Crystal & Space group & System & Theory & Remark & Result \\
\hline
CH3CH(CH2)OH adsorbed on Ni(111) & - & - & rev-vdW-DF2 & - & q$_{Bader}$(ads) -0.16 e; work-function difference between the surface with and without the adsorbate, one adsorbate per 0.85 nm² -1.06 eV; highest unscaled harmonic adsorbate frequency ω$_{max}$ 3579 cm-1 \\
bixbyite In2O3 & Ia-3 & Se on O's site, neutral, 1e20 defects/cm³ & HSE06 (partly with r²SCAN force constants) + T-matrix and Boltzmann transport & the same calculation in r2SCAN missed its lab check & mean phonon scattering rate at 0.5 THz due solely to defect-induced IFC changes 0.044 ns⁻¹; mean phonon scattering rate at 1 THz due solely to defect-induced IFC changes 0.72 ns⁻¹; mean phonon scattering rate at 1.5 THz due solely to defect-induced IFC changes 4.3 ns⁻¹; mean phonon scattering rate at 2 THz due solely to defect-induced IFC changes 21 ns⁻¹; mean phonon scattering rate at 3 THz due solely to defect-induced IFC changes 88 ns⁻¹; mean phonon scattering rate at 4 THz due solely to defect-induced IFC changes 81 ns⁻¹ \\
rutile-phase TiO$_{2}$ containing 2 Al in place of Ti and 1 vacant O site per 16 formula units & - & lowest arrangement found, (101) film strained 50% of the way to the lattice of IrO2, space group Cm, the ideal rutile cell's axes, single domain at 0 K and fixed strain & r²SCAN+rVV10 with PBEsol's Born charges and ε∞ & this method missed its lab check; the rutile cell can't hold a distortion that may lower it; functionals give different space groups; for one orientation of the dopants; the cell is polar, so this may be a frozen ferroelectric's response; r2SCAN+rVV10 missed a lab check of how strain shifts anatase's soft mode; undoped rutile TiO2 comes out much too soft & out-of-plane polarization change ΔP$_{⊥}$ under a field of 1 MV/cm applied in the softer sense 16.53 μC/cm2; energy stored per unit volume at a through-thickness field of 1 MV/cm of the softer polarity 6.10 J/cm³ \\
m-HfO$_{2}$ & - & C interstitial, charge +4, C1 symmetry, local vibrational mode: the 4th highest of 4, mostly of atoms other than the defect's C & DFT (r2SCAN) & its lab check passed, but had no case like this; the structure may be metastable in r2SCAN & harmonic vibrational frequency 887 cm-1; harmonic frequency with ¹³C substituted for ¹²C at the defect C atom 885 cm-1 \\
In-Ga-Zn oxide (amorphous, 2:1:1 metal atomic ratio) & - & Ga atom (neighbours O at 1.84, 1.85 and 1.91 Å; H at 1.62 Å; nearest metal Zn at 2.69 Å; 1.62 Å from the defect) at an O vacancy holding one H (charge +1; as H on metal; the missing O was bonded to 2 Ga and 1 Zn; nearest metals Ga at 1.8 Å, Zn at 1.9 Å, Ga at 2.6 Å, Ga at 2.7 Å and Ga at 3.7 Å) & LAK ΔSCF on r²SCAN geometries & not checked against measurements; a learned potential made the glass; without the cell's charged background, about 0.2 eV higher per unit of positive charge & gallium 2p core-level binding energy minus its mean value in the film without defects 0.19 eV \\
Nb$_{2}$AlC MAX phase & - & - & RPBE & not checked against measurements & electron-phonon coupling strength λ 0.364; transport electron-phonon coupling constant λ$_{tr}$ along a 0.381; λ$_{tr}$ along the c axis 0.355; Allen-Dynes logarithmic average phonon frequency 25.3 meV \\
amorphous In-Ga-Zn oxide (In:Ga:Zn = 4:1:1) & - & In atom (bonded to 5 O at 2.05 to 2.23 Å), defect-free, quenched sample 1 & r²SCAN with semicore states & such values missed their lab check, which had only other elements; a learned potential made the glass; the sign means little, as η is near 1 & C_Q (e²qQ/h) of ¹¹⁵In 337 MHz \\
CH$_{3}$C(CH$_{2}$)N_ads → CH$_{3}$C(CH)N_ads + H_ads on silicon-terminated Mo$_{3}$Si(110) & - & - & rev-vdW-DF2 & this method missed its lab check & reaction barrier measured from the adsorbed reactant 0.89 eV \\
Pd2Be & I4/mmm & - & RPBE + Boltzmann transport with electron-phonon scattering & the same calculation in r2SCAN missed its lab check on Hall coefficients for a constant mean free path & ordinary R$_{H}$ (B ∥ a, B → 0, 295 K) -0.790 ×10⁻¹⁰ m³/C; ordinary part of the weak-field Hall coefficient at 295 K for H//c (R$_{H}$ < 0 if electron-like) 0.096 ×10⁻¹⁰ m³/C; ordinary ⟨R$_{H}$⟩ (295 K, B → 0, orientation average) -0.495 ×10⁻¹⁰ m³/C; phonon-limited Hall mobility at 295 K from direction-averaged transport coefficients 13 cm2/V·s \\
diamond cubic Si & Fd-3m & C on Si's site next to S on Si's site, charge +1, spin 1/2, about C3v symmetry, nucleus: Si with 4 Si at 2.34 to 2.41 Å, 3.75 Å from the atom with the most spin, mean of 6 alike & hybrid DFT (HSE06) & sensitive to the k-mesh & N↑ − N↓ in the atom's Voronoi cell 0.012 electrons; s-orbital spin population in the atom's PAW sphere 0.001 electrons; PAW-sphere p spin population of the atom 0.004 electrons \\
loss of the CH$_{3}$C(O)CHC(CH$_{2}$)O ligand from adsorbed Rh(CH$_{3}$C(O)CHC(CH$_{2}$)O)(CO)$_{2}$, giving Rh(CO)$_{2}$* + CH$_{3}$C(O)CHC(CH$_{2}$)O*, on Rh(111) & - & - & rev-vdW-DF2 & this method puts whole depositions too far uphill & Δ$_{r}$E for separately adsorbed species 0.36 eV \\
aqueous [SnF(OH)$_{5}$]²⁻ ion & - & singlet octahedral complex & ωB97M-V/SMD//B3LYP-D4 with no outer waters & - & HOMO level -10.017 eV; energy of the lowest unoccupied molecular orbital (which may be diffuse) 0.597 eV; gas-to-solution transfer energy (continuum solvent model) -916.9 kJ/mol; molecular dipole moment referenced to the center of mass 4.39 D \\
a single Ru adatom on one layer of pseudomorphic Pt on Ir(111) & - & - & transition-state theory on RPBE with r²SCAN+rVV10's prefactor & not checked against measurements; the added element's arrangement is assumed & k$_{hop}$ per path along the easiest direction (T = 25 °C) 4.6e+09 s⁻¹; k$_{hop}$ per path along the easiest direction (T = 100 °C) 1.5e+10 s⁻¹; k$_{hop}$ per path along the easiest direction (T = 250 °C) 6e+10 s⁻¹ \\
amorphous SiO2 with 4.1 OH per nm² & - & C atom (in C2H4O; bonded to H, O and C, and to O of the surface) of reacted MeCHO (inserted into a surface Si-O bond), coverage 0.69 per nm² & r²SCAN+rVV10 & one small patch, and a learned potential made the glass; the surface is metastable, as it has a lower form; other products may be lower & C-H bond distance 1.10 Å; C-O bond distance 1.43 Å; interatomic distance between bonded C atoms 1.50 Å; distance from adsorbate C to the bonded surface O atom 1.41 Å; perpendicular height above the outermost heavy atom of the adsorbate-free substrate -1.0 Å \\
pyrrole adsorbed on 4H-SiC(0001), with one OH on each top Si atom & - & coverage 1.02 per nm², intact & r²SCAN+rVV10 & an idealized termination & total Bader charge summed over the adsorbate atoms, net of nuclear charge 0.03 e; E$_{vac}$(after adsorption) − E$_{vac}$(before adsorption) 0.25 eV \\
reaction Sc(CH3NCH2)(N(CH3)2)* → Sc(N(CH3)2)* + CH3NCH2* on Al/Sc-terminated Al3Sc(111) & - & - & rev-vdW-DF2 & this method missed its lab check & reaction barrier measured from the adsorbed reactant 1.00 eV \\
W (110), bare & - & MoCl5 adsorbed on a full inhibitor layer of HCOOH (bound by HCOOH → CHO2* + ½ H2; 7.4 per nm²), less one molecule per cell,, 1.48 nm² surface unit cell, gas-phase pressure of 10 Pa & transition-state theory on rev-vdW-DF2//r²SCAN+rVV10 & not checked against measurements; with estimated vibrations & log10(equilibrium coverage) of the molecularly adsorbed species at 400 °C, as a fraction of sites and with reactions neglected -2.0 \\
gas-phase reaction In(OEt)3 + H2S → In(OEt)2(SH) + EtOH & - & - & transition-state theory on CCSD(T)//PBE0-D3(BJ) & not checked against measurements; the reactants first form a complex; the barrier from the reactants' complex may be much higher & log10 of the effective first-order rate constant in s⁻¹ for 100 Pa of coreactant at 200 °C 6.0; log10 of the effective first-order rate constant in s⁻¹ for 100 Pa of coreactant at 300 °C 5.2; log10 of the effective first-order rate constant in s⁻¹ for 100 Pa of coreactant at 400 °C 4.7 \\
the C11b MoSi2(110) / 3 atomic planes of N-terminated rock-salt TiN(111) / C11b MoSi2(110) junction & - & listed from the bottom up, matched at 3:7:3 surface cells, strained by up to 0.8%, each crystal's close-packed rows turned from the last one's by 19° then 19° & DFT-PBEsol & the same calculation in r2SCAN missed its lab check; an idealized interface & work of adhesion between the TiN and the upper MoSi$_{2}$ 3.54 J/m² \\
InGaZnO4 & P2/m & W on In's site next to a vacancy of In, with its cations ordered, in its lowest form at each charge & DD-r²SCAN & the supercell may bias an open shell's anisotropy; not checked against measurements & minimum eigenvalue of the elastic dipole tensor P(q = -1), electron chemical potential at the VBM (positive for a defect that expands the host) -6.1 eV; intermediate principal value of the elastic dipole tensor (positive = expansive) for charge state -1, Fermi level at the VBM -5.2 eV; maximum eigenvalue of the elastic dipole tensor P$_{ij}$ for q = -1 and E$_{F}$ = E$_{VBM}$ (positive = expansive) 0.7 eV \\
gallium arsenide (GaAs) & - & substitutional O impurity at the As site adjacent to a substitutional O impurity at the As site, lowest-energy structure taken separately for each charge & hybrid DFT (HSE06) & - & minimum eigenvalue of the elastic dipole tensor P(q = +2), electron chemical potential at the VBM (positive for a defect that expands the host) -18.7 eV; intermediate principal value of the elastic dipole tensor (positive = expansive) for charge state +2, Fermi level at the VBM -11.5 eV; maximum eigenvalue of the elastic dipole tensor P$_{ij}$ for q = +2 and E$_{F}$ = E$_{VBM}$ (positive = expansive) -1.9 eV \\
CH$_{3}$CH$_{2}$CO(ads) → CH$_{3}$CHCO(ads) + H(ads) on the Co(0001) surface & - & - & harmonic transition-state theory on RPBE//rev-vdW-DF2 & - & base-10 logarithm of the forward reaction rate constant in s⁻¹ at 200 °C 5.8; base-10 logarithm of the forward reaction rate constant in s⁻¹ at 300 °C 7.0; base-10 logarithm of the forward reaction rate constant in s⁻¹ at 400 °C 7.9; common logarithm of the rate constant of the back reaction in s⁻¹ per site, at 300 °C and unit coverages 8.5 \\
a free-standing (111) film of 8 cation layers cut from polar orthorhombic (Pca21) ZrO2 & - & polar axis c, with 4 H2O taken up on each face per 46 Å² cell & r²SCAN+rVV10 & not checked against measurements & layer-averaged cation Bader charge (cation layer 1, numbered from the positive face of the polarisation) 2.68 e; layer-averaged cation Bader charge (cation layer 2, numbered from the positive face of the polarisation) 2.68 e; layer-averaged cation Bader charge (cation layer 3, numbered from the positive face of the polarisation) 2.68 e; layer-averaged cation Bader charge (cation layer 4, numbered from the positive face of the polarisation) 2.68 e; layer-averaged cation Bader charge (cation layer 5, numbered from the positive face of the polarisation) 2.68 e; layer-averaged cation Bader charge (cation layer 6, numbered from the positive face of the polarisation) 2.68 e \\
Hf$_{5}$GaSn$_{3}$ intermetallic & P6$_{3}$/mcm & r²SCAN geometry & PBEsol + Boltzmann transport with a constant mean free path & the same calculation in r2SCAN missed its lab check; so anisotropic that a polycrystal's value can lie far from the mean & ordinary R$_{H}$ (B ∥ a, B → 0, 295 K) -0.284 ×10⁻¹⁰ m³/C; ordinary part of the weak-field Hall coefficient at 295 K for H//c (R$_{H}$ < 0 if electron-like) -2.85 ×10⁻¹⁰ m³/C; ordinary ⟨R$_{H}$⟩ (295 K, B → 0, orientation average) -1.14 ×10⁻¹⁰ m³/C \\